Simulation summary

SCAN predicts that CrAs (space group Pnma) has a local spin moment on Cr of 2.75 μB and a local spin moment on As of 0.00 μB. As measured, it has an ordered moment of 1.7 μB (MnP type, for Cr, double-helical magnetic order).